First-principles data

- C14H24Si2 in C2/m: r²SCAN+D3(BJ) (remark: doubtful) directionally averaged hole effective mass (harmonic mean) 2.814 m_0
- Ga2Al5P7 in R3m, rhombohedral, +1% uniaxial strain parallel to [11-20]: GGA-PBEsol directionally averaged hole effective mass (harmonic mean) 0.343 m_0, strain energy 0.768 meV/atom, uniaxial normal stress (compression negative) 1.246 GPa
- Li2TlNbO4 in I-42m, tetragonal: MS-PBEl (remark: doubtful) directionally averaged hole effective mass (harmonic mean) 3.099 m_0
- h-WO3 in P6/mmm, hexagonal, (11-20) in-plane biaxial strain of +2%: LDA (remark: doubtful) directionally averaged hole effective mass (harmonic mean) 1.818 m_0